DFT results

| crystal | symmetry | case | method | remark | result | lab value |
|---|---|---|---|---|---|---|
| MnNi5 intermetallic | Cmmm | (100) slab, film 7.0 angstroms in thickness | HSE06 | doubtful | near-E_F spin polarization -9.11 % | - |
| Ag3InSn2 intermetallic | Cmcm | (010) slab, film 12.8 angstroms in thickness | PBEsol | - | E_vac − E_F 4.31 eV | - |
| MgZn2Hg2Se2Te3 | P1 | - | PBEsol | - | formation energy -0.41 eV atom⁻¹ | - |
| LiSr3Ru2O9 (lithium strontium ruthenium oxide) | P-3 | Ca_Sr (site 1 of 2), substituted fraction x = 1/9 | PBEsol | doubtful: the cell's symmetry or starting geometry may have kept it from a lower structure | energy of substitution 0.46 eV | - |
| MgPSe3 | - | S substituting for Se in a sheet, 1 in 24 | r²SCAN | - | theoretical widest band gap in the vicinity of the Fermi level 2.508 eV; theoretical gap between the highest occupied and lowest unoccupied levels 2.508 eV | - |
| L21 ScNi2Ga | - | - | BEEF-vdW | doubtful: it includes the strain energy of another functional's geometry | formation energy -0.57 eV atom⁻¹ | - |
| Sc2RuZn4 | P4/nmm | Y substituting for Sc (10-fold site), 1 in 8 | PBEsol | - | density of electronic states g(E) within roughly 0.4 eV on either side of the Fermi level 0.308 states/eV per atom | - |
| Sn3Ge5Se8 | Cm | - | r2SCAN+rVV10 | - | hole effective mass m_h* harmonically averaged over directions 0.430 m_e; E_mix (ref. SnSe and GeSe, both Pnma) 6.865 meV atom⁻¹ | - |
| rhombohedral Al4C3 | - | Rh_Al (4-fold site), substituted fraction x = 1/28 | HSE06 | - | theoretical widest band gap in the vicinity of the Fermi level 1.468 eV; theoretical gap between the highest occupied and lowest unoccupied levels 1.468 eV | undoped Al4C3 (R-3m): band gap = 3.0 eV (approximate value) |
| HfZr2CN2 | I4/mmm | (100) slab, film 9.7 angstroms in thickness | LDA | - | E_vac − E_F 2.91 eV | - |
| ZrNbCo4 | F-43m | Ta substituting for Zr, 1 in 4 | HSE03 | - | density of electronic states g(E) within roughly 0.4 eV on either side of the Fermi level 0.603 states/eV per atom; near-E_F spin polarization 28.86 %; total spin magnetic moment of the cell 23.46 μ_B; largest single-site spin moment (m_max) 1.853 μ_B | - |
| SrRh2As2 (strontium rhodium arsenide) | P2_1/c | (100) slab, film 8.4 angstroms in thickness | r²SCAN | - | mean NN distance 2.551 Å; film thickness (nucleus to nucleus) 6.660 Å; minimum nearest-neighbour distance 2.349 Å | - |
| Ir8Co intermetallic | I4/mmm | V_Ir (q = 0) (next to 2 Co and 10 Ir), periodic cell with 27 atoms | r²SCAN | - | density of electronic states g(E) within roughly 0.4 eV on either side of the Fermi level 1.020 states/eV per atom; near-E_F spin polarization 1.55 %; total spin magnetic moment of the cell 4.93 μ_B; largest single-site spin moment (m_max) 1.926 μ_B | - |
| BaIrGa6 | P4/mmm | neutral Ga vacancy (next to 5 Ga), 32-atom cell, from the pure elements | r²SCAN | - | ΔE_f 1.28 eV | - |
| LaRh | P21/m | - | LAK | - | density of electronic states g(E) within roughly 0.4 eV on either side of the Fermi level 0.437 states/eV per atom | - |
| HfPtS2Se2 | P-3m1 | Pt_S (q = 0), pure-element reservoirs, 24-atom supercell | HSE06 | doubtful: it includes the strain energy of another functional's geometry | ΔE_f 1.86 eV | - |